Computed values

Nb3ZnIn2 (P4/mmm) (at 6 GPa) was studied in PBEsol+DMFT, where its largest paramagnetic-state d-shell local moment at long times equals 0.098 μB, its largest equal-time local magnetic moment of any d shell equals 1.736 μB and its quasiparticle mass enhancement factor m*/mb equals 1.118.